Within r2SCAN+rVV10, the band of the Si-O stretch of OH bonded to Si (mixed with the bend of OH bonded to Si; motion of the slab's own bonds; the lower in wavenumber of 2 such; 2 modes per cell) at the reacting site after the step La-O-H* + HfCl4 → La-O-HfCl3* + HCl (earlier: LaCp3 binds at O-H and loses Cp as CpH, then H2O replaces the grafted group's Cp with OH, releasing CpH (twice)) on (101) surface of α-cristobalite SiO2 with 4.9 Q³ silanols/nm² (1.6 nm² surface cell) (remark: not checked against measurements; the product may have lower forms) is found to have an IR intensity per cell with the field normal to the surface of 210 km/mol.